Computed values

Cu4SrBa (#71) / DFT-LDA (remark: doubtful: it includes the strain energy of another functional's geometry) / formation energy from the elements 0.03 eV per atom
Hf2InC MAX phase (P63/mmc) / r2SCAN+SOC / DOS within ~0.2 eV of EF 0.236 states/eV per atom